Simulation summary

Task: estimate the GLLB-SC result for orthorhombic Cd2Zn2SeS3 in Fmm2.
Answer: conduction-band effective mass 0.16 m0